Mo4Se5S3 (space group Cm), atomically thin sheet, 2 layers
functional: rev-vdW-DF2
remark: doubtful
E_vac − E_CBM: 4.11 eV